Simulation summary

substitutional Cr on the Ga site at the 180° domain wall lying in the (10-10) plane of wurtzite GaN (IDB* (zigzag) domain wall, total defect charge q = 0, one per 99 Å² of wall area, no bowing or kinks during wall motion) was studied in PBEsol on r²SCAN+rVV10 geometries (remark: not checked against measurements), where its activation energy of the single wall step that crosses the defect, taken in the easier direction equals 2.911 eV, its energy barrier for the domain wall to step through the defect in the harder direction equals 3.139 eV, its ΔE_barrier for the DW to pass the defect, overall, easier direction equals 3.571 eV, its overall migration barrier of the domain wall past the defect in the harder direction equals 3.579 eV and its DW migration barrier, defect-free, same wall area equals 3.305 eV. F dopant on the O sublattice at the (100)-plane 180° domain wall in tetragonal PbTiO3 (film lattice parameters a and b pinned to SrTiO3, defect charge +1, on site (0.5, 0.5, 0) of the non-polar prototype cell, one defect in every 65 Å² of wall plane, wall held planar throughout its motion) was studied in LDA on r²SCAN+rVV10 geometries (remark: not checked against measurements; uncorrected for its images' field, which can attract the wall; may not be converged with the cell's length), where its activation energy of the single wall step that crosses the defect, taken in the easier direction equals 0.193 eV, its energy barrier for the domain wall to step through the defect in the harder direction equals 0.194 eV, its ΔE_barrier for the DW to pass the defect, overall, easier direction equals 0.516 eV and its overall migration barrier of the domain wall past the defect in the harder direction equals 0.516 eV. Within r²SCAN+rVV10, V_N at a (21-30) 180° domain wall in wurtzite AlN (IDB* inversion domain boundary, kinks every 2½ unit cells, wall step by motion of these kinks, defect charge +1, 1 defect per 82 Å² of wall) (remark: not checked against measurements; uncorrected for its images' field, which can attract the wall) is found to have an activation energy of the single wall step that crosses the defect, taken in the easier direction of 0.627 eV, an energy barrier for the domain wall to step through the defect in the harder direction of 0.628 eV, a ΔE_barrier for the DW to pass the defect, overall, easier direction of 1.257 eV and an overall migration barrier of the domain wall past the defect in the harder direction of 1.291 eV. Within r²SCAN+rVV10, substitutional Sc on the Al site at the 180° domain wall lying in the (21-30) plane of wurtzite AlN (IDB* inversion domain boundary, kinks every 2½ unit cells, wall step by motion of these kinks, defect charge 0, 1 defect per 82 Å² of wall) (remark: not checked against measurements) is found to have an activation energy of the single wall step that crosses the defect, taken in the easier direction of 0.843 eV, an energy barrier for the domain wall to step through the defect in the harder direction of 0.855 eV, a ΔE_barrier for the DW to pass the defect, overall, easier direction of 1.116 eV, an overall migration barrier of the domain wall past the defect in the harder direction of 1.178 eV and a DW migration barrier, defect-free, same wall area of 1.025 eV. Ta in place of Ga at the 180° domain wall on (10-10) in wurtzite GaN (the zigzag inversion boundary IDB*, charge +2, one defect per 99 Å² of wall, wall moving held flat) was studied in r²SCAN on r²SCAN+rVV10 geometries (remark: not checked against measurements; uncorrected for its images' field, which can attract the wall), where its activation energy of the single wall step that crosses the defect, taken in the easier direction equals 2.700 eV, its energy barrier for the domain wall to step through the defect in the harder direction equals 2.918 eV, its ΔE_barrier for the DW to pass the defect, overall, easier direction equals 3.620 eV and its overall migration barrier of the domain wall past the defect in the harder direction equals 3.685 eV. La-for-Hf substitution at the (100)-plane 180° ferroelectric domain wall in o-phase (Pca2_1) HfO2 (with the tetragonal pattern reversed and the polar layers in register, charge -1, defect at (0, 0, 0) of the non-polar parent's cell, one defect per 51 Å² of wall, wall moving with oxygen crossing the cation plane) was studied in HSE06 on r²SCAN+rVV10 geometries (remark: not checked against measurements; uncorrected for its images' field, which can attract the wall), where its activation energy of the single wall step that crosses the defect, taken in the easier direction equals 0.060 eV, its energy barrier for the domain wall to step through the defect in the harder direction equals 0.365 eV, its ΔE_barrier for the DW to pass the defect, overall, easier direction equals 0.538 eV and its overall migration barrier of the domain wall past the defect in the harder direction equals 0.589 eV. H in place of O at the 180° domain wall on (010) in polar orthorhombic (Pca21) Hf0.5Zr0.5O2 (with the tetragonal pattern reversed and the polar layers in register, which is locally Pbca, cations ordered in planes that alternate along c, charge +1, defect at (0.25, 0.25, 0.25) of the non-polar parent's cell, 4-fold O site, one defect per 53 Å² of wall, wall moving with oxygen crossing the cation plane) was studied in PBEsol on r²SCAN+rVV10 geometries (remark: not checked against measurements; uncorrected for its images' field, which can attract the wall), where its activation energy of the single wall step that crosses the defect, taken in the easier direction equals 0.882 eV, its energy barrier for the domain wall to step through the defect in the harder direction equals 0.894 eV, its ΔE_barrier for the DW to pass the defect, overall, easier direction equals 0.913 eV and its overall migration barrier of the domain wall past the defect in the harder direction equals 0.915 eV. Within r²SCAN+rVV10, paired Al_Hf and V_O at the 180° DW on (110) in o-HfO2 (Pca2_1) (with the tetragonal pattern reversed and the polar layers in register, charge +1, defect at (0, 0, 0) and (0.25, -0.25, 0.25) of the non-polar parent's cell, 3-fold O site, one defect per 73 Å² of wall, wall moving with oxygen crossing the cation plane) (remark: not checked against measurements; depends on the cell's width; an upper bound; uncorrected for its images' field, which can attract the wall) is found to have an activation energy of the single wall step that crosses the defect, taken in the easier direction of 0.223 eV, an energy barrier for the domain wall to step through the defect in the harder direction of 0.919 eV, a ΔE_barrier for the DW to pass the defect, overall, easier direction of 1.047 eV and an overall migration barrier of the domain wall past the defect in the harder direction of 1.047 eV. N-for-O substitution at the (010)-plane 180° ferroelectric domain wall in o-phase (Pca2_1) Hf0.5Zr0.5O2 (X2^- mode keeps its sign across the DW, polar layers unshifted, [001] layered cation ordering, q = -1, O_4c site at (0.25, 0.25, 0.25) in the nonpolar reference cell, 1 defect/53 Å² of DW, DW motion by O shifts inside the cation tetrahedra) was studied in HSE06 on r²SCAN+rVV10 geometries (remark: not checked against measurements; uncorrected for its images' field, which can attract the wall), where its activation energy of the single wall step that crosses the defect, taken in the easier direction equals 0.102 eV, its energy barrier for the domain wall to step through the defect in the harder direction equals 0.333 eV, its ΔE_barrier for the DW to pass the defect, overall, easier direction equals 0.360 eV and its overall migration barrier of the domain wall past the defect in the harder direction equals 0.374 eV. V_O at the 180° (100) domain wall in orthorhombic Pca2_1 HfO2 (no sign change of the tetragonal X2⁻ mode, polar layers in register, net charge +2, defect at fractional position (0.25, 0.25, 0.25) of the nonpolar parent, O site with CN = 4, wall area 51 Å² per defect, wall migration by the shift-inside path (O stays in its cation tetrahedron)) was studied in r²SCAN+rVV10 (remark: not checked against measurements; the fixed cell favours places midway through a step; depends on the cell's width; uncorrected for its images' field, which can attract the wall), where its activation energy of the single wall step that crosses the defect, taken in the easier direction equals 0.026 eV, its energy barrier for the domain wall to step through the defect in the harder direction equals 0.235 eV, its ΔE_barrier for the DW to pass the defect, overall, easier direction equals 0.612 eV and its overall migration barrier of the domain wall past the defect in the harder direction equals 0.629 eV. Sc in place of Ga at the 180° domain wall on (10-10) in wurtzite GaN (the zigzag inversion boundary IDB*, charge 0, one defect per 99 Å² of wall, wall moving held flat) was studied in r²SCAN+rVV10 (remark: not checked against measurements), where its activation energy of the single wall step that crosses the defect, taken in the easier direction equals 3.257 eV, its energy barrier for the domain wall to step through the defect in the harder direction equals 3.390 eV, its ΔE_barrier for the DW to pass the defect, overall, easier direction equals 3.562 eV, its overall migration barrier of the domain wall past the defect in the harder direction equals 3.575 eV and its DW migration barrier, defect-free, same wall area equals 3.439 eV. V_O at the 180° (110) domain wall in orthorhombic Pca2_1 Hf0.5Zr0.5O2 (with the tetragonal pattern reversed and the polar layers in register, cations ordered in planes that alternate along c, charge 0, defect at (0.25, 0.75, 0.25) of the non-polar parent's cell, 3-fold O site, one defect per 74 Å² of wall, wall moving with oxygen crossing the cation plane) was studied in r²SCAN on r²SCAN+rVV10 geometries (remark: not checked against measurements; depends on the cell's width), where its activation energy of the single wall step that crosses the defect, taken in the easier direction equals 0.229 eV, its energy barrier for the domain wall to step through the defect in the harder direction equals 0.481 eV, its ΔE_barrier for the DW to pass the defect, overall, easier direction equals 0.566 eV, its overall migration barrier of the domain wall past the defect in the harder direction equals 0.579 eV and its DW migration barrier, defect-free, same wall area equals 0.262 eV. Sr in place of Hf paired with a vacancy of O at the 180° domain wall on (010) in polar orthorhombic (Pca21) HfO2 (with the tetragonal pattern reversed and the polar layers in register, which is locally Pbca, charge 0, defect at (0, 0, 0) and (0.25, -0.25, 0.25) of the non-polar parent's cell, 3-fold O site, one defect per 53 Å² of wall, wall moving with oxygen crossing the cation plane) was studied in LDA on r²SCAN+rVV10 geometries (remark: not checked against measurements), where its activation energy of the single wall step that crosses the defect, taken in the easier direction equals 0.717 eV, its energy barrier for the domain wall to step through the defect in the harder direction equals 0.907 eV, its ΔE_barrier for the DW to pass the defect, overall, easier direction equals 0.956 eV, its overall migration barrier of the domain wall past the defect in the harder direction equals 1.063 eV and its DW migration barrier, defect-free, same wall area equals 0.840 eV. Within LDA on r²SCAN+rVV10 geometries, substitutional Ca on the Ga site at the 180° domain wall lying in the (21-30) plane of wurtzite GaN (IDB* inversion domain boundary, kinks every 2½ unit cells, wall step by motion of these kinks, defect charge -1, 1 defect per 87 Å² of wall) (remark: not checked against measurements; uncorrected for its images' field, which can attract the wall) is found to have an activation energy of the single wall step that crosses the defect, taken in the easier direction of 0.874 eV, an energy barrier for the domain wall to step through the defect in the harder direction of 0.887 eV, a ΔE_barrier for the DW to pass the defect, overall, easier direction of 1.377 eV and an overall migration barrier of the domain wall past the defect in the harder direction of 1.485 eV. Within LDA on r²SCAN+rVV10 geometries, Hf-for-Zr substitution at the (100)-plane 180° ferroelectric domain wall in o-phase (Pca2_1) ZrO2 (wall without tetragonal-mode reversal or polar-layer shift, moving with O kept inside its cation tetrahedron, one q = 0 defect per 51 Å² of wall, located at (0, 0, 0) in the non-polar parent cell) (remark: not checked against measurements; the fixed cell favours places midway through a step; depends on the cell's width) is found to have an activation energy of the single wall step that crosses the defect, taken in the easier direction of 0.236 eV, an energy barrier for the domain wall to step through the defect in the harder direction of 0.237 eV, a ΔE_barrier for the DW to pass the defect, overall, easier direction of 0.243 eV and an overall migration barrier of the domain wall past the defect in the harder direction of 0.244 eV. Ca in place of Li at the 180° domain wall on (11-20) in R3c LiNbO3 (the Y wall, charge +1, defect at (0.25, 0.25, 0.25) of the non-polar parent's rhombohedral cell, one defect per 82 Å² of wall) was studied in HSE06 on r²SCAN+rVV10 geometries (remark: not checked against measurements; uncorrected for its images' field, which can attract the wall), where its activation energy of the single wall step that crosses the defect, taken in the easier direction equals 0.109 eV, its energy barrier for the domain wall to step through the defect in the harder direction equals 0.140 eV, its ΔE_barrier for the DW to pass the defect, overall, easier direction equals 0.249 eV and its overall migration barrier of the domain wall past the defect in the harder direction equals 0.251 eV.